DFT results

clean Cu(111) surface, surface Cu atom (bonded to 9 Cu, and to Ru of the adsorbate; 0.1 Å above the adsorbate-free surface's top heavy atom; one of 3 alike) beside the adsorbed product of the step RuCp2 → Ru(C5H5)* + C5H5*, 1.14 nm⁻² coverage by RPBE ΔSCF on r²SCAN+rVV10 geometries (remark: its lab check passed, but had no case like this; the product may have lower forms) -> Fermi-referenced Cu 2p3/2 XPS binding energy calibrated to a single measured peak 932.53 eV, Cu 2p3/2 binding energy shift relative to the substrate peak -0.28 eV